First-principles data

With r²SCAN+rVV10, we obtain for In(OH)3·H2O (Pc, #7) a calculated band gap E_g of 3.97 eV.